First-principles data

HSE06 gives anti-CdCl2-type Cs<sub>2</sub>O in R-3m (+2% biaxial strain parallel to (0001), zero out-of-plane strain) a computed band gap of 1.8 eV. In the lab, unstrained Cs2O (R-3m) shows a band gap of 2.0 eV (approximate).
PBE gives MoRe3 in I4/mmm a computed band gap of 0.0 eV.